First-principles data

GaAl3PSbAs2 (space group Pm) / PBE0 (remark: doubtful: it includes the strain energy of another functional's geometry) / energy of mixing from GaAl3PAs3 and GaAl3PSb3 in the Pm structure 24.00 meV/atom